DFT results

Crystal & Case & Functional & Remark & E(+2/+1) − E$_v$, m-HfO$_2$ [eV] \\
\hline
missing O atom with 2 Al in place of 2 of its Hf neighbours near the interface of monoclinic HfO$_2$(001) on amorphous SiO$_2$ & 0.7 Å from interface 1 in m-HfO$_2$ & HISS & one site in one model; a metastable level in HSE06; involves a charge at which the stack's own anions bond to each other; the same calculation in HSE06 missed its lab check & 1.93 \\